Formula, Space group, Case, Functional, Electron work function [eV]
lutetium polonide (LuPo), "Fm-3m, cubic", "(110)-oriented surface, 6.5 Å thin film", r2SCAN+SOC, 3.24
(100)-oriented Cu3Pd surface, "I4/mmm, tetragonal", 7.4 Å thin film, GGA-PBEsol, 4.82
IrTaTi2, -, "(110) thin film, thickness ≈ 9 Å", GGA-PBEsol, 4.29
(11-20)-oriented InAg4Au surface, "P3m1, trigonal", 5.9 Å thin film, DFT-LDA, 4.57
(110)-oriented GaZnPdRh surface, "P4mm, tetragonal", 6.4 Å thin film, HSE12, 4.57
(100)-oriented SnGa2ZnSr surface, "Imm2, orthorhombic", 6.7 Å thin film, rMS-RPBEl, 3.79
(110)-oriented ordered CaSnAs0.5P0.5 surface, "P4mm, tetragonal", 5.9 Å thin film, GGA-PBEsol, 4.00
Mg2Rh, Cmcm, "(010) surface, 13.6 Å film", vdW-DF3-opt1, 3.83